Hf$_{4}$ZrN$_{4}$(001) (I4/m, No. 87) by DFT-r2SCAN -> electron work function 2.6 eV
1T-silicon ditelluride(0001) by vdW-DF3-opt2 -> electron work function 5.0 eV
Zr$_{3}$Cu$_{4}$Si$_{4}$(011) (Immm, No. 71) by DFT-r2SCAN -> electron work function 3.7 eV
GaSn6Te8 (R-3), (0001) surface by r2SCAN+rVV10 -> electron work function 5.1 eV
Sr$_{2}$Au$_{3}$Zn$_{5}$(211) (Ibam, No. 72) by DFT-r2SCAN -> electron work function 3.5 eV
Zr$_{2}$Ir$_{6}$B(331) (Fm$\bar{3}$m, No. 225) by DFT-r2SCAN -> electron work function 4.5 eV
Hf3Ni4As4 (Immm), (121) surface, no spin by DFT-r2SCAN -> electron work function 4.3 eV
YRu$_{2}$CP(110) (Cmcm, No. 63) by r2SCAN+rVV10 -> electron work function 3.1 eV